1. aluminium niobate (space group #60), (0 1 0) surface plane, 16.9 Å thin film: r²SCAN electron affinity χ 3.97 eV
2. Li₅NCl₂ (space group #166), (11-20) surface plane, 5.4 Å thin film: r2SCAN+D3(BJ) electron affinity χ 1.22 eV
3. Sn2S3Se (space group Pm), sheet, 4 layers: DFT-LDA (remark: doubtful) electron affinity χ 5.89 eV
4. ordered PbS₀.₅Se₀.₅ (space group #166), (11-20) surface plane, 4.3 Å thin film: HSE electron affinity χ 2.94 eV